Computed values

HSE06//r2SCAN+rVV10 predicts that the reaction H2S(g) → S(surface) + H2(g) on S/Si(100), coverage 6.8 S nm⁻², adsorbed on the clean p(2×2) buckled-dimer reconstruction (1.18 nm² surface cell) (remark: r2SCAN+rVV10 missed its lab check on metals; a rebuilt layer, which a real surface needn't reach) has a cumulative average reaction energy up to this coverage, starting from zero of -1.40 eV. r2SCAN+rVV10 predicts that the reaction F(g) → F(surface) on bare HfN(100) following fluorine adsorption, 1.2 × 10¹⁴ cm⁻² F added (0.81 nm² surface cell) (remark: not checked against measurements) has a cumulative average reaction energy up to this coverage, starting from zero of -6.42 eV.